Computed values

Q: What does r²SCAN+SOC give for Zr3W2 (I4/mmm)?
A: The electronic DOS in a window of about ±0.2 eV centered on the Fermi energy is 1.427 states/eV per atom.

Task: estimate the MN12-SX result for ZnCoRhTa (#216).
Answer: electronic DOS in a window of about ±0.2 eV centered on the Fermi energy 0.274 states/eV per atom, near-EF spin polarization 99.95 % and largest single-site spin moment (m_max) 1.532 μ_B

Q: What does LDA give for VTi4N4 (#87)?
A: The electronic DOS in a window of about ±0.2 eV centered on the Fermi energy is 0.486 states/eV per atom.

Q: What does MS2 give for CrZr6As2 (#189) (at p = 20 GPa)?
A: The electronic DOS in a window of about ±0.2 eV centered on the Fermi energy is 0.675 states/eV per atom.

Q: What does HISS give for Al4Cu2Co (#12)?
A: The electronic DOS in a window of about ±0.2 eV centered on the Fermi energy is 0.292 states/eV per atom.

Q: What does LDA give for TiNiCu2 (P21/m) (+1% biaxial strain in the (001) plane)?
A: The electronic DOS in a window of about ±0.2 eV centered on the Fermi energy is 0.694 states/eV per atom.

Task: estimate the HISS result for Ni2AuCuCo (#99) (biaxial ε∥ = -1.6%, (001) plane).
Answer: electronic DOS in a window of about ±0.2 eV centered on the Fermi energy 0.278 states/eV per atom, near-EF spin polarization -28.19 % and largest single-site spin moment (m_max) 2.308 μ_B

Q: What does r2SCAN give for Re4W2Ta (#107)?
A: The electronic DOS in a window of about ±0.2 eV centered on the Fermi energy is 0.713 states/eV per atom.

Task: estimate the PBEsol result for V3B2 (#127) (biaxial ε∥ = -0.8%, (001) plane).
Answer: electronic DOS in a window of about ±0.2 eV centered on the Fermi energy 0.357 states/eV per atom, E(ε) − E(0) 2.376 meV/atom and average in-plane stress (tensile positive) -4.870 GPa

Task: estimate the r²SCAN+rVV10 result for Zr3Pd2PtIn3 (P-62m) (on the lattice of Ti3Pd2PtIn3) (remark: doubtful).
Answer: electronic DOS in a window of about ±0.2 eV centered on the Fermi energy 0.609 states/eV per atom

Task: estimate the LDA result for Au3Ge (I4/mmm).
Answer: electronic DOS in a window of about ±0.2 eV centered on the Fermi energy 0.264 states/eV per atom, Fermi-surface average of vF 8.723 10⁵ m/s and ΔE (vs. Pmmn phase) 9.77 meV/atom

Q: What does LAK give for W2NbB6 (#166)?
A: The electronic DOS in a window of about ±0.2 eV centered on the Fermi energy is 0.303 states/eV per atom.

Q: What does LDA give for CoAu3Al4 (P-3m1)?
A: The electronic DOS in a window of about ±0.2 eV centered on the Fermi energy is 0.488 states/eV per atom.

Task: estimate the WC result for La3Zn4Sn2 (C2/m).
Answer: electronic DOS in a window of about ±0.2 eV centered on the Fermi energy 0.617 states/eV per atom

Q: What does r2SCAN give for GaPtSc2 (#123) (in the unit cell of Sc2CoGa)?
A: The electronic DOS in a window of about ±0.2 eV centered on the Fermi energy is 0.416 states/eV per atom, the Fermi-surface average of vF is 4.941 10⁵ m/s, the Voigt-Reuss-Hill Poisson ratio ν_VRH is 0.340, the polycrystalline longitudinal elastic wave velocity vl is 4.845 km/s, the polycrystalline transverse sound velocity is 2.385 km/s and the Debye temperature from elastic wave velocities is 308.1 K.

Task: estimate the PBEsol result for Cu5Pd4 (#71).
Answer: electronic DOS in a window of about ±0.2 eV centered on the Fermi energy 0.512 states/eV per atom, G_Hill 58.35 GPa, Hill-averaged Young's modulus 158.3 GPa, Voigt-Reuss-Hill Poisson ratio ν_VRH 0.356, polycrystalline longitudinal elastic wave velocity vl 4.952 km/s and polycrystalline transverse sound velocity 2.339 km/s